Compound  System  Theory  Remark  Result
polar orthorhombic HfO$_{2}$ with Ti substituting for 12.5% of the cations  Hf$_{28}$Ti$_{4}$O$_{64}$ SQS (one configuration), (111) film strained biaxially by -2%, collective polarization reversal with role reversal of polar and spacer layers  LDA  not checked against measurements  ferroelectric switching barrier 65.2 meV per formula unit; relative energy of the reversed state (initial state = 0, dopants not redistributed) -0.6 meV per formula unit; spontaneous polarization P$_{s}$ (half the switched charge along c) 63.5 μC/cm²
polar orthorhombic (Pca21) Hf0.5Zr0.5O2 with Se on 1.56% of the anion sites  stress-free, one quasi-random Hf16Zr16O63Se cell, uniform polarization reversal through the tetragonal structure  r²SCAN  not checked against measurements; the tetragonal structure is distorted  ferroelectric switching barrier 70.7 meV per formula unit; relative energy of the reversed state (initial state = 0, dopants not redistributed) 5.1 meV per formula unit; spontaneous polarization P$_{s}$ (half the switched charge along c) 52.4 μC/cm²
ZrO$_{2}$:Se in the polar Pca21 orthorhombic phase, 3.12% anion-site substitution  unclamped Zr$_{32}$O$_{62}$Se$_{2}$ supercell, homogeneous polarization inversion that interconverts the polar and nonpolar layers  GGA-PBEsol  not checked against measurements  ferroelectric switching barrier 87.3 meV per formula unit; relative energy of the reversed state (initial state = 0, dopants not redistributed) 40.7 meV per formula unit; spontaneous polarization P$_{s}$ (half the switched charge along c) 58.3 μC/cm²
ZrO$_{2}$:(La,Ta) in the polar Pca2₁ phase, on 6.25% and 6.25% of cation sites respectively  (001) layer, 0% biaxial strain, one quasi-random Zr$_{28}$La$_{2}$Ta$_{2}$O$_{64}$ structure, lowest polarization-inversion path found with no constraint on the path, 32 formula units  r²SCAN  not checked against measurements  ferroelectric switching barrier 17.7 meV per formula unit
lanthanum-doped HfO$_{2}$ in the polar Pca2_1 phase, La on 6.25% of cation sites with compensating V_O on 1.56% of O sites  (001) layer, +1% biaxial strain, one quasi-random Hf$_{30}$La$_{2}$O$_{63}$ structure, lowest polarization-inversion path found with no constraint on the path, 32 formula units  HSE06 on r2SCAN+rVV10 geometries  not checked against measurements  ferroelectric switching barrier 35.9 meV per formula unit
Y,Cl-codoped polar orthorhombic ZrO$_{2}$ (Pca2₁) with Y on 3.12% of cation sites and Cl on 1.56% of anion sites  0 GPa, one Zr$_{31}$YO$_{63}$Cl quasirandom supercell, lowest of the unconstrained ferroelectric switching paths found, 32 formula units  LDA  not checked against measurements  ferroelectric switching barrier 32.4 meV per formula unit